Simulation summary

tetragonal (P42/nmc) HfO2 with Al on 6.25% of the cation sites and Ta on 6.25% of the cation sites, stress-free, one quasi-random Hf28Al2Ta2O64 cell by r2SCAN+rVV10 (remark: not checked against measurements; the tetragonal cell is distorted, and is tetragonal only on average) => shortest lattice parameter of the pseudocubic cell 5.026 Å, pseudocubic lattice parameter b$_{pc}$, with a$_{pc}$ ≤ b$_{pc}$ ≤ c$_{pc}$ 5.063 Å, longest edge of the pseudocubic cell 5.221 Å
gas-phase reaction Nb(CH3)3Cl2 → Nb(CH3)3Cl + Cl by RPBE//PBE0-D3(BJ) (remark: not checked against measurements) => ΔH$_{rxn}$ at 298 K 349.7 kJ/mol
amorphous In-Ga oxide (In:Ga = 3:1), 18 non-hydroxyl O atoms (those within 4 Å of the defect) at an O vacancy holding two H (charge +2; as one H on metal and a hydroxyl; the missing O was bonded to 1 In and 2 Ga; nearest metals Ga at 1.7 Å, Ga at 2.2 Å, In at 2.4 Å, In at 3.2 Å and Ga at 3.4 Å) by r2SCAN (remark: not checked against measurements; a learned potential made the glass; includes a lasting rearrangement of the glass; without the cell's charged background, about 0.2 eV higher per unit of positive charge) => average O 1s XPS binding-energy shift (initial-state approximation, referenced to the same atoms without the defect) 0.14 eV
gaseous Ti(CH2SiMe3)Cl3, name: trichloro(trimethylsilylmethyl)titanium by r2SCAN-D4//ωB97X-D3(BJ) (remark: not checked against measurements) => vertical IP 9.42 eV, E(neutral) − E(anion) with both at the neutral equilibrium geometry 1.39 eV, EA (adiabatic) 1.97 eV, vertical electron detachment energy of the anion 2.33 eV
gaseous CHCCHO, 10 Pa in 100 Pa of N2 by unimolecular rate theory on ωB97M(2)//PBE0-D3(BJ) (remark: the same calculation in ωB97M-V missed its lab check on main-group rates; faster routes may be missing) => decadic logarithm of the maximum total rate coefficient for single-step unimolecular decomposition in s⁻¹ at 100 °C -36.2, decadic logarithm of the maximum total rate coefficient for single-step unimolecular decomposition in s⁻¹ at 200 °C -25.3, decadic logarithm of the maximum total rate coefficient for single-step unimolecular decomposition in s⁻¹ at 300 °C -18.3, decadic logarithm of the maximum total rate coefficient for single-step unimolecular decomposition in s⁻¹ at 400 °C -13.5
hexagonal Zr$_5$ZnSn$_3$ (space group #193), r²SCAN geometry by r2SCAN + Boltzmann transport with a constant mean free path (remark: this method missed its lab check; so anisotropic that a polycrystal's value can lie far from the mean) => Hall carrier concentration n$_H$ at 295 K (from the magnitude of the mean R$_H$) 2.04 ×10²² cm⁻³, Hall mobility per nm of mean free path at 295 K 1.42 cm²/Vs
OSG network (SiCOH) of composition Si$_{32}$C$_{16}$O$_{48}$H$_{32}$ whose bridging units are 25% CH$_2$, reaction Si-O + HBr → Si-Br + H-O of one molecule with one Si-O bond, one bond chosen as representative, 1.6 Å long, coordination 4 O at the attacked Si and 2 Si at the leaving O, angle at that O 158° by r2SCAN+rVV10 (remark: this method missed its lab check on reaction energies; the glass is a bond-switching model; the attacked bond doesn't fully break) => Δ$_r$E relative to the infinitely separated molecule and glass, negative if exoergic 1.17 eV
the gas-phase ion-pair formation e⁻ + ZnMe(GeH3) → ZnMe⁺ + GeH3⁻ + e⁻ by ωB97M-V//ωB97X-D3(BJ) (remark: not checked against measurements) => thermodynamic energy threshold E$_{thr}$ at 0 K 8.52 eV
gas-phase dissociative electron attachment e⁻ + GaMe2(iPr) → GaMe2 + iPr⁻ by ωB97M-V//ωB97X-D3(BJ) (remark: not checked against measurements) => thermodynamic energy threshold E$_{thr}$ at 0 K 3.10 eV
a free-standing (001) film of 2 cation layers cut from monoclinic (P21/c) Hf0.5Zr0.5O2, Hf and Zr in alternate planes, bare by r2SCAN+rVV10 (remark: not checked against measurements; it may have no barrier to the lower form; only metastable) => mean bond distance from O to its 2 nearest-neighbor cations at the surface where the vacuum level is higher 2.04 Å, mean net atomic charge from Bader analysis for oxygen bonded to 2 cations at the surface with the higher vacuum energy level -1.28 e, mean bond distance from O to its 3 nearest-neighbor cations at the surface where the vacuum level is higher 2.03 Å, mean net atomic charge from Bader analysis for oxygen bonded to 3 cations at the surface with the higher vacuum energy level -1.28 e, mean bond distance from O to its 4 nearest-neighbor cations at the surface where the vacuum level is higher 2.21 Å, mean net atomic charge from Bader analysis for oxygen bonded to 4 cations at the surface with the higher vacuum energy level -1.34 e
PbS (space group Fm-3m), (110) surface, 16.9 Å slab, relaxed in the 1×1 cell, cut between atomic planes 2.11 Å apart, with Pb and S outermost on both sides by r2SCAN (remark: may depend on the slab's thickness; may be a surface state) => binding energy of the highest occupied state relative to the vacuum level 4.69 eV
fluorine substituting for selenium in a free-standing 2H Janus WSSe single layer by HSE06 (remark: such sites, shapes and spins missed their lab check) => net spin magnetic moment (q = +1) 0.0 μB, nearest-neighbour F–W distance in charge state +1 2.20 Å, Bader charge of F for the defect in charge state +1 -0.74 e, net spin magnetic moment (q = 0) 1 μB, nearest-neighbour F–W distance in charge state 0 2.13 Å, Bader charge of F for the defect in charge state 0 -0.76 e
cubic Zr$_3$Cu$_2$Zn (space group #227), r²SCAN geometry by r2SCAN => ρ₀λ product (constant mean free path approximation) 18.4 ×10⁻¹⁶ Ω m²
amorphous SiO$_2$ with 4.1 OH groups/nm², C atom (in C4H10OSi; bonded to 2 H, C and Si) of the adsorbed product of the step O-H* + O-Si(nPr)(OMe)2* → (O)2Si(nPr)(OMe)* + MeOH (earlier: Si(nPr)(OMe)3 binds at O-H and loses OMe as MeOH), at a coverage of 0.69/nm² by HSE06 ΔSCF on r2SCAN+rVV10 geometries (remark: not checked against measurements; one small patch, and a learned potential made the glass; the surface is metastable, as it has a lower form; the product may have lower forms) => core-level C 1s binding-energy shift (relative to C bonded to 2 H, C and Si in gaseous Si(nPr)(OMe)3) 0.45 eV
clean α-Al$_2$O$_3$(0001) slab, N atom (bonded to 2 C and Zr) of intact adsorbed Zr(NEtMe)4, at a coverage of 0.73/nm² by r2SCAN ΔSCF on r2SCAN+rVV10 geometries (remark: not checked against measurements) => N 1s core-level shift (CLS) referenced to N bonded to 2 C and Zr in a free Zr(NMeEt)4 molecule 0.05 eV, initial-state part of the N 1s shift (relative to N bonded to 2 C and Zr in gaseous Zr(NEtMe)4) 0.90 eV, final-state (screening) part of the N 1s shift (relative to N bonded to 2 C and Zr in gaseous Zr(NEtMe)4) -0.85 eV
monoclinic HfO$_2$ (space group #14), hafnium-site vacancy, overall spin moment 1 μB when the defect charge is -3, 0 μB when it is -4 by HISS (remark: one charge is never the lowest (negative U); the host also self-traps holes; such values missed their lab check) => vertical emission energy for radiative hole capture at charge state -4 0.94 eV, vertical optical transition energy for hole ionization at q = -3 4.27 eV